DFT results

trigonal TiMoS₂Se₂ (#156) was studied in rVV10 (remark: doubtful), where its average DOS within approximately ±0.4 eV of the Fermi level equals 0.281 states/eV per atom.

monoclinic SiGe₅ (#4) was studied in HSEsol, where its calculated energy gap equals 1.08 eV.

CsScBr3 (Pm-3m) was studied in SCAN, where its heat of formation equals -1.96 eV/atom.

hexagonal Na₃Bi (#194) was studied in DFT (r2SCAN), where its mean atomic volume equals 30.6 Å³ per atom.

the orthorhombic CoNiGeSi (1 1 0) surface (#25) (4.4 Å film) was studied in DFT (r2SCAN) (remark: doubtful: it includes the strain energy of another functional's geometry), where its specific surface energy equals 1.11 J/m².

Within WC, the monoclinic Sc₂TiSiO₇ (0 1 0) surface (#8) (13.0 Å film) (remark: doubtful: it includes the strain energy of another functional's geometry) is found to have a specific surface energy of 1.25 J/m².

Within PBE+D2, the delta-Al₃Ni₂ (0001) surface (9.8 Å film) is found to have a work function Φ of 4.05 eV.

An atomically thin sheet of hexagonal SnSSe (#186) (4 layers) was studied in r2SCAN+D3(BJ), where its cleavage energy Ecl equals 0.31 J/m².